[r²SCAN] low-density amorphous InGaZnO4 (5.24 g/cm³), In atom (neighbours O at 2.09, 2.11, 2.12, 2.17 and 2.22 Å; nearest metal In at 3.11 Å; 2.29 Å from the defect) at an O vacancy (charge +1; the missing O was bonded to 2 In and 1 Ga; nearest metals Ga at 1.8 Å, In at 2.3 Å, In at 2.4 Å, Ga at 3.2 Å and In at 3.4 Å) (remark: a learned potential made the glass; this form is never the stable one in HSE06): local s spin magnetization inside the PAW sphere = 0.003 electrons, p-orbital spin population in the atom's PAW sphere = 0.002 electrons, atomic d spin population ρd within the PAW radius = 0.003 electrons
[HSE06] CaF2 (space group Fm-3m), N on F's site, with the pure elements as reservoirs (remark: not checked against measurements): ΔHf (EF = E_VBM + Eg/2) = 8.88 eV, most stable charge state with the Fermi level at midgap = 0.00 e, formation energy E_f of the defect with charge +4 for a Fermi level at the top of the valence band = 1.07 eV, formation energy E_f of the defect with charge +3 for a Fermi level at the top of the valence band = 1.30 eV, formation energy E_f of the defect with charge +2 for a Fermi level at the top of the valence band = 3.03 eV, formation energy E_f of the defect with charge +1 for a Fermi level at the top of the valence band = 5.43 eV
[r²SCAN+rVV10] vitreous SiO2, reaction Si-O + HF → Si-F + H-O of one molecule with one Si-O bond, at one 1.62 Å bond picked for a low transition state, with the attacked Si bonded to 4 O, and the leaving O to 2 Si at an angle of 128° to the bond, with the molecule beside it, before it reacts (remark: a learned potential made the glass): Bader charge on the attacked Si atom = 3.26 e, net Bader charge on the departing O = -1.62 e, QTAIM charge of the molecule's F atom = -0.79 e, AIM charge on the hydrogen atom being transferred = 0.76 e
[r²SCAN on r²SCAN+rVV10 geometries] monoclinic HfO2(-111) hydroxylated to 2.3 bridged and 2.3 terminal OH groups/nm², N atom (bonded to N) of intact adsorbed N2O, coverage 0.76 per nm²: Q_Bader of N (ground state) = 0.50 e
[rev-vdW-DF2//r²SCAN+rVV10] β-Si3N4(0001) with 6.0 NH2 and 6.0 NH per nm², etch step (*N)2(*NH)SiH + HF(g) → (*N)2SiHF···*NH2 (HF adding across the Si-N back bond (to *NH)), 1.50 nm² cell (remark: r2SCAN+rVV10 missed its lab check on barriers; a higher saddle may lie on the way): activation barrier relative to the adsorbed reactants = 1.07 eV, transition-state energy relative to the separated reactants = 0.35 eV, reverse activation energy = 0.31 eV
[r²SCAN+rVV10] 3R-MoS2, tantalum at an interstitial site (remark: this charge state isn't settled): Bader charge on Ta for defect charge state q = +2 = 1.75 e
[r²SCAN-D4//rev-vdW-DF2] gaseous Sn2(OiPr)2Cl2 in the saturated vapor over solid Sn2(OiPr)2Cl2, molecular crystal, space group P21/c, 2 formula units per primitive cell (remark: the same calculation in rev-vdW-DF2 missed its lab check on differences between like compounds; melting and decomposition are ignored; this method overstates metal-organics' vapor pressures, on average over tenfold; the molecule's bonding changes as it leaves the crystal): molar fraction at a saturation vapour pressure of 1 Torr = 1
[rev-vdW-DF2] Ti(CH3CH(CH3)O)(CH3C(CH3)O) adsorbed on Si-terminated C54-TiSi2(111): net adsorbate charge (Bader partitioning of the electron density) = 0.09 e, Δφ on adsorption at 1.36 nm² per adsorbate = -0.41 eV, highest adsorbate normal-mode frequency (harmonic approximation) = 3017 cm-1
[RPBE//rev-vdW-DF2] the reaction Cu(dmap)* → Cu* + dmap* on Al-terminated θ-CuAl2(001), dmap: 1-dimethylamino-2-propoxide (remark: this method puts whole depositions too far uphill; the surface itself rearranges): reaction energy for separately adsorbed reactants and products = -0.05 eV
[B2GP-PLYP-D3(BJ)//ωB97X-D3(BJ)] gas-phase ion-pair formation e⁻ + SiH2(py) → SiH2⁻ + pyridine⁺ + e⁻, py: pyridine (remark: not checked against measurements): minimum energy thermochemically required for the reaction at 0 K = 9.43 eV
[transition-state theory on rev-vdW-DF2//r²SCAN+rVV10] bare Ru(0001) surface, tetrakis(tert-butoxo)hafnium adsorbed on a full inhibitor layer of acetylacetone (enol) (bound by Hacac → C5H7O2* + ½ H2; 2.5 per nm²), less one molecule per cell,, 1.57 nm² cell (remark: not checked against measurements; with estimated vibrations): Arrhenius activation energy Ea,des for desorption of the intact molecule, T = 250 °C = 0.94 eV, lg(k_des/s⁻¹), molecular desorption, T = 150 °C = 9.6, lg(k_des/s⁻¹), molecular desorption, T = 250 °C = 11.8
[HSE06 on r²SCAN geometries] amorphous mixed oxide of indium, gallium and zinc in the atomic proportions 2:1:1, H atom (neighbours Ga at 1.64 Å (which has 3 O), Ga at 1.86 Å (4 O), Zn at 2.18 Å (4 O); nearest O at 2.49 and 2.55 Å) at an O vacancy holding two H (charge +2; as one H on metal and a hydroxyl; the missing O was bonded to 2 Ga and 1 Zn; nearest metals Ga at 1.8 Å, Ga at 1.9 Å, Zn at 2.1 Å, Ga at 2.5 Å and Ga at 3.7 Å) (remark: such values missed their lab check, which had only other elements; a learned potential made the glass): NQCC C_Q for ²H = 0.086 MHz, electric field gradient asymmetry parameter = 0.16
[PBEsol] the (221)[1-10] symmetric tilt grain boundary in C11b MoSi2 (remark: not checked against measurements): separation energy = 3.44 J/m2
[RPBE on rescaled PBEsol geometries] Mo (space group Im-3m, cubic), [1-10] step on the (110) surface, unreconstructed, one layer high (remark: the same calculation in r2SCAN+rVV10 missed its lab check): ratio of this step's formation energy per unit length to that of the step along [1-11] = 1.09, line energy of an isolated step (extrapolated from terraces 4.7 to 14.1 Å wide) = 157.2 meV/Å
[r²SCAN+rVV10] layered hexagonal (held flat) GaN with Mg on 4.17% of the cation sites and Si on 4.17% of the cation sites, stress-free, one quasi-random Ga44Mg2Si2N48 cell: average volume per cation = 21.99 Å^3, ratio of the c to the a lattice parameter = 1.410
[r²SCAN] antimony substituted for silicon at the Σ11 (113)[1-10] symmetrical tilt grain boundary in fluorite-structured CoSi2, most stable site, one solute atom per 0.94 nm²: distance from the Sb solute to the nearest Co atom = 2.47 Å, distance from the Sb solute to the nearest Si atom = 2.69 Å, Voronoi atomic volume of segregated Sb = 16.9 Å^3